reduced-density amorphous InGaZnO$_4$ (ρ = 5.53 g cm⁻³), O atom (bonded to 2 In, 1 Ga and 1 Zn; 3.95 Å from the defect) at an O vacancy holding one H (charge -1; as H on metal; the missing O was bonded to 4 In; nearest metals In at 1.9 Å, In at 2.0 Å, In at 2.5 Å, In at 2.7 Å and Ga at 3.6 Å) | LAK on r2SCAN geometries (remark: such values missed their lab check; a learned potential made the glass; metals trap two of the electrons, and in HSE06 such forms are almost never as stable as charge +1; includes a lasting rearrangement of the glass; the sign means little, as η is near 1) | quadrupole coupling C_Q of ¹⁷O -2.19 MHz
amorphous In-Ga-Zn oxide (In:Ga:Zn = 1:3:2), O atom (bonded to 3 Ga; 3.29 Å from the defect) at an O vacancy holding one H (charge -1; as H on metal; the missing O was bonded to 1 In, 1 Ga and 2 Zn; nearest metals Zn at 1.4 Å, Ga at 1.6 Å, Zn at 2.3 Å, In at 2.4 Å and Ga at 3.4 Å) | LAK on r2SCAN geometries (remark: such values missed their lab check; a learned potential made the glass; it may ionize in a larger cell; metals trap two of the electrons, and in HSE06 such forms are almost never as stable as charge +1; the sign means little, as η is near 1) | quadrupole coupling C_Q of ¹⁷O 4.41 MHz